r2SCAN gives ordered Ta0.5Nb0.5Te2 [No. 187] (-2% equibiaxial strain in (0001)) a density of states within about 0.2 eV of the Fermi level of 0.931 states/eV per atom. PBEsol gives BaSn [No. 63] a density of states within about 0.2 eV of the Fermi level of 0.411 states/eV per atom and a mean Fermi velocity of 3.343 10⁵ m/s. PBE gives Fe2CoNi [No. 139] a density of states within about 0.2 eV of the Fermi level of 1.018 states/eV per atom, a mean Fermi velocity of 2.882 10⁵ m/s, a spin polarisation near the Fermi level of -63.20 % and a largest spin moment on one atom of 2.626 μB. r2SCAN gives Ba3Al2Si2 [Immm] (-1.5% biaxial strain in the (100) plane) a density of states within about 0.2 eV of the Fermi level of 0.400 states/eV per atom, an energy relative to the unstrained cell of 4.082 meV/atom and a mean in-plane stress, positive in tension of -1.355 GPa.